Computed values

monoclinic Cr3AgSe8 (space group C2/m); HSE06 hybrid DFT; calculated VBM–CBM gap 0.0 eV
rhombohedral InSbS2 (space group R3m), (0001) plane strained biaxially by +1.5%; r2SCAN meta-GGA; calculated VBM–CBM gap 0.7 eV